DFT results

compound & system & theory & remark & E$_{bind}$ for N$_\text{O}^{+5}$ + Li$_\text{i}^{+1}$ -> (N$_\text{O}$-Li$_\text{i}$)$^{+6}$ (energy cost of separating the pair) [eV] \\
\hline
monoclinic HfO$_{2}$ & N$_\text{O}$–Li$_\text{i}$ pair & HSE06 & N_O–Li_i(+6) may not be converged; N_O(+5) may not be converged & -0.32 \\